Simulation summary

Calculations on NaTi2Cl9 (space group P6_3/m, no. 176) with r2SCAN+U+rVV10 yield a formation energy per atom of -1.78 eV atom⁻¹.